At the HSE06 hybrid DFT level, MgZr2O5 (Cmcm) shows an energy of formation of -3.37 eV per atom.

At the DFT (PBEsol) level, I3 K1 Sr1 (#63) shows an energy of formation of -1.80 eV per atom.